Computed values

| Formula | Symmetry | Theory | Remark | ω_max(Γ) [cm^-1] |
|---|---|---|---|---|
| Cs2AuAs | Cmcm | PET-OMAD-S+D3(BJ) (machine-learned potential) | doubtful: it relaxed to a cell whose proportions differ from the given one's by over 8%; without LO-TO splitting | 219 |